double perovskite ReSr$_{2}$LiO$_{6}$ (Fm$\bar{3}$m, No. 225), +1% uniaxial strain along [111] / r2SCAN / E$_{strained}$ − E$_{unstrained}$: 0.669 meV/atom / longitudinal stress in uniaxial tension (+) or compression (−): 1.764 GPa
hexagonal La$_{2}$O$_{3}$ (P$\bar{3}$m1, No. 164), +3% biaxial strain in the (0001) plane / PET-OMat-S (machine-learned potential) / E$_{strained}$ − E$_{unstrained}$: 18.15 meV/atom / half-trace of the in-plane stress tensor (compression negative): 5.672 GPa
alpha-quartz SiO$_{2}$ (P3$_{2}$21, No. 154), -1% biaxial strain in the (0001) plane / non-SCC DFTB (tight binding) / E$_{strained}$ − E$_{unstrained}$: 0.614 meV/atom / half-trace of the in-plane stress tensor (compression negative): -0.805 GPa
Ba2TiVS6 (P-3m1), +2.25% biaxial strain in the (0001) plane / PET-OMat-S (machine-learned potential) / E$_{strained}$ − E$_{unstrained}$: 6.913 meV/atom / half-trace of the in-plane stress tensor (compression negative): 2.068 GPa
ZrHfS$_{4}$, isolated sheet, +2.4% uniaxial strain along a shortest lattice vector / MACE-MPA-0 (machine-learned potential) / E$_{strained}$ − E$_{unstrained}$: 4.810 meV/atom / uniaxial stress as force per unit width (positive for tension): 1.602 N/m
SnMg$_{2}$GeO$_{6}$ (R3, No. 146), +1% uniaxial strain along [11-20] / rigid-ion Morse (force field) / E$_{strained}$ − E$_{unstrained}$: 0.868 meV/atom / longitudinal stress in uniaxial tension (+) or compression (−): 2.559 GPa
InBi (Immm), +0.5% uniaxial strain along [100] / PBEsol (remark: doubtful) / E$_{strained}$ − E$_{unstrained}$: 0.240 meV/atom
Cd$_{2}$SSe (P3m1, No. 156), +3% biaxial strain in the (11-20) plane / MACE-MPA-0 (machine-learned potential) / E$_{strained}$ − E$_{unstrained}$: 10.60 meV/atom / half-trace of the in-plane stress tensor (compression negative): 2.034 GPa
Al$_{2}$GaF$_{9}$ (P4/mmm, No. 123), -1.5% uniaxial strain along [110] / PBEsol / E$_{strained}$ − E$_{unstrained}$: 1.318 meV/atom / longitudinal stress in uniaxial tension (+) or compression (−): -2.063 GPa
WSiC$_{2}$ (Cm, No. 8), +0.5% uniaxial strain along [100] / PET-OMAD-S (machine-learned potential) / E$_{strained}$ − E$_{unstrained}$: 0.246 meV/atom / longitudinal stress in uniaxial tension (+) or compression (−): 1.397 GPa
Zr$_{3}$Te$_{2}$S (R32, No. 155), +1.6% biaxial strain in the (0001) plane, other dimensions held / PBE / E$_{strained}$ − E$_{unstrained}$: 6.508 meV/atom / half-trace of the in-plane stress tensor (compression negative): 3.178 GPa
Bi$_{2}$Se$_{3}$ (Pnma, No. 62), +2% biaxial strain in the (100) plane / CHGNet 0.3.0+D3(BJ) (machine-learned potential) / E$_{strained}$ − E$_{unstrained}$: 2.029 meV/atom / half-trace of the in-plane stress tensor (compression negative): 0.611 GPa